DFT results

r²SCAN-D4/SMD//B3LYP-D4 predicts that the aqueous cleavage of the Si-P bond of SiH2(OH)-PH2 (a cluster model of phosphorus-doped silicon) by HF2⁻ (3 additional explicit H₂O, etchant at 1 mol L⁻¹, associative reaction path) (remark: this method missed its lab check; no saddle was found, so a constrained structure stands in for it) has an activation free energy from the separated reactants to the first transition state (Si–F bond formation) at 25 °C of 43.3 kJ mol⁻¹.

ωB97M-V/SMD//B3LYP-D4 gives the reaction of HF with GeF3–SnH3 (model compound for GeSn) that cleaves the Ge–Sn linkage in aqueous solution (3 additional explicit H₂O, etchant at 1 mol L⁻¹, associative reaction path) (remark: this method missed its lab check; no saddle was found, so a constrained structure stands in for it; in ωB97M-V/SMD it lies below a neighboring minimum, so is no barrier from that side) an activation free energy from the separated reactants to the first transition state (Ge–O bond formation) at 25 °C of 30.9 kJ mol⁻¹.

ωB97M-V/C-PCM//B3LYP-D4 predicts that the aqueous oxidation of the Si-Si bond of Si(OSiH3)3-SiH3 (a cluster model of silicon under its native oxide) by peracetic acid (3 extra explicit H2O, [etchant] = 1 M, multistep oxidation pathway) (remark: this method missed its lab check; in ωB97M-V/SMD it lies below a neighboring minimum, so is no barrier from that side) has a Gibbs free energy of the first transition state (Si-O bond formation and H transfer) relative to the separated reactants at 25 °C of 82.9 kJ mol⁻¹.

PBE0-D3(BJ)/SMD//B3LYP-D4 gives the H2O2-induced oxidation in water of the Si–Ge linkage in a SiH2(OH)–Ge(GeH3)3 cluster representing SiGe (3 extra explicit H2O, [etchant] = 1 M, multistep oxidation pathway) (remark: this method missed its lab check; in ωB97M-V/SMD it lies below a neighboring minimum, so is no barrier from that side) a ΔG_TS1 vs. isolated reactants (Si–O bond making plus 2 H transfers, T = 25 °C) of 70.4 kJ mol⁻¹ and a Gibbs free energy of TS2 (2 H transfers) relative to the separated reactants at 25 °C of 68.1 kJ mol⁻¹.